Compound & Symmetry & Functional & Electronic DOS in a window of about ±0.2 eV centered on the Fermi energy [states/eV per atom] \\
\hline
Ga$_3$Ir$_2$La$_2$Sb$_3$ & Cm & rSCAN & 0.321 \\